Calculated properties

crystal; symmetry; case; method; remark; result
Cu3Ta7O19; P63/m; -; PBEsol, with faces that a learned potential relaxed and DFT didn't; -; formation energy of a 5 nm particle, from slabs that a learned potential relaxed and DFT didn't -2.348 eV per atom
rhombohedral Hf3Cd2N2; R-3m; -; r2SCAN; -; calculated band gap 0.00 eV
tetragonal Ta2WAu; P4_2/mmc; (211) facet; r2SCAN; on (211), with the saddle 0.93 eV below the gas; barrier to splitting gaseous H2O in r2SCAN 0.00 eV
orthorhombic LaV3O9; Pna2_1; -; PBEsol; -; formation energy -2.57 eV per atom
monoclinic Hg2CdTe3; Cc; -; r2SCAN+rVV10; -; formation energy -0.28 eV per atom
Rb3TaO4; P213; -; r2SCAN; -; magnetic moment 0.00 μB per atom
rhombohedral Ag2HfCl6; R-3; -; HSE06+D3; -; calculated band gap 4.55 eV
hexagonal MgPd2Ga; P6_3/mmc; (0001) facet; the study of adsorption in BEEF-vdW (on RPBE's structures); -; "spread of the adsorption energy of H over BEEF-vdW's ensemble 0.12 eV; spread of the adsorption energy of CO over BEEF-vdW's ensemble 0.15 eV; spread of the adsorption energy of H less that of CO over BEEF-vdW's ensemble 0.16 eV"